Computed values

1. Pd$_{4}$Eu$_{3}$As$_{4}$ (Pmmm, No. 47): DFT-r2SCAN magnetic moment 0.00 μB/atom